Simulation summary

Calculations on triclinic Co4Pt6Ni2Cu3Au in #1 with DFT (r2SCAN) yield a density of states within about 0.4 eV of the Fermi energy of 0.714 states/eV per atom, a spin polarization near the Fermi level of -53.90 % and a maximum atom-resolved spin moment of 2.127 Bohr magnetons.
With BEEF-vdW, we obtain for YAgTeS in Cmm2 a volume of 26.1 Å³/atom.
With LDA+U, we obtain for fcc Tm a density of states within about 0.2 eV of the Fermi energy of 7.542 states/eV per atom, an avg. Fermi velocity v_F of 0.570 10⁵ m/s, a spin polarization near the Fermi level of -85.44 % and a maximum atom-resolved spin moment of 1.222 Bohr magnetons. Measurements on Tm (phase not stated) find an ordered moment of 7 μB (for Tm, low temperature, antiphase domain structure).
With B3LYP, we obtain for a V_F^{0} center (site 2 of 2) in triclinic PdO2F2 in #2 (30-atom simulation cell) a calculated maximum gap around the Fermi energy of 1.785 eV, a calculated HOMO-LUMO energy gap ΔE_HL of 1.785 eV, a total magnetic moment per cell of 1 Bohr magnetons and a maximum atom-resolved spin moment of 0.464 Bohr magnetons.
Calculations on the (11-20) surface of trigonal GaAl2N2P in #156 (film thickness 6.7 Å) with DFT (PBEsol) yield a surface energy per unit area of 0.86 J m⁻².
With DFT (r2SCAN), we obtain for the (11-20) surface of PtNiO2 in R-3m (5.7 Å film) (remark: not the ground state) a work function of 5.05 eV.
With DFT (r2SCAN), we obtain for a V_Zn^{0} center in monoclinic HgZn2Te3 in #8 (30-atom simulation cell) an average outward movement of the atoms coordinating the defect site of -0.148 angstrom and a largest host-atom relaxation distance of 0.189 angstrom.
Calculations on a sheet of Sn2Ge2S3Se5 with rev-vdW-DF2 (remark: doubtful) yield a valence band maximum below the vacuum level of 6.25 eV.